crystal, system, method, remark, defect level above the Al0.25Ga0.75N VBM for a change of charge from +4 to +3 with atoms frozen in the initial-state geometry [eV], Franck-Condon shift in the final state of the +4 → +3 charge transition [eV], defect level above the Al0.25Ga0.75N VBM for a change of charge from +3 to +4 with atoms frozen in the initial-state geometry [eV], Franck-Condon shift in the final state of the +3 → +4 charge transition [eV], "1D configuration coordinate offset ΔQ, charge states +4/+3 [amu^½ Å]"
an Al vacancy near the interface of Al2O3 on Al0.25Ga0.75N(0001), "3.4 Å into the Al0.25Ga0.75N from interface 1, the Ga face, (0001), of Al0.25Ga0.75N against Al2O3, at a site bonded to 4 N", HSE06 hybrid DFT, one site in one model; the defect moves or rebonds away from this site; this method missed its lab check; includes rebonding, 1.30, 1.01, -0.73, 1.01, 9.5